formula & space group & system & functional & E_surf [J/m2] \\
\hline
Ga2Al3As2Sb3 & R3m & (11-20) surface, 8.4 Å film & DFT-PBEsol & 0.6 \\